Calculated properties

compound  symmetry  system  theory  remark  result
Mo1 Ta1 W2  Imm2  (010) slab, 11.2 Å slab  r2SCAN  -  density of states within about 0.2 eV of the Fermi level 0.588 states/eV per atom
C4 Hf2 Nb1 Ti1  R3m  (11-20) slab, 4.8 Å slab  r2SCAN  -  density of states within about 0.2 eV of the Fermi level 0.396 states/eV per atom
Au3Ag3Al2  P-62m  (10-10) surface, 18.8 Å film  MS-PBEl  -  density of states within about 0.2 eV of the Fermi level 0.272 states/eV per atom
Mn  R-3m  (10-11) slab, 10.6 Å slab  optPBE-vdW  doubtful  density of states within about 0.2 eV of the Fermi level 1.342 states/eV per atom; spin polarisation near the Fermi level -3.93 %; largest spin moment on one atom 1.870 μB